Calculated properties

At the HSE06 level, monoclinic Ti2Cs4S7 (C2) shows a calculated minimum direct energy gap of 2.31 eV. At the r²SCAN level, Ca2PtZn (Pmn21) shows a volume per atom of 24.3 A^3/atom.